Computed values

- Ga2 Ni2 Sc1 (space group I4/mmm, No. 139): r²SCAN nearest neighbours (Ni–Ga) 2.29 Å, nearest neighbours (Sc–Ni) 2.92 Å
- Zr3Ru2RhGa3 (space group P-62m): r²SCAN nearest neighbours (Rh–Ga) 2.56 Å, nearest neighbours (Ru–Ga) 2.68 Å, nearest neighbours (Zr–Ru) 2.77 Å
- Ni1 O10 P2 Ti2 (space group P2_1/c, No. 14): r²SCAN+U nearest neighbours (P–O) 1.52 Å, nearest neighbours (Ti–O) 1.75 Å, nearest neighbours (Ni–O) 2.05 Å
- ordered Cs0.5Rb0.125K0.375Br (space group R-3m, No. 166): r²SCAN+rVV10 nearest neighbours (K–Br) 3.33 Å, nearest neighbours (Rb–Br) 3.39 Å, nearest neighbours (Cs–Br) 3.54 Å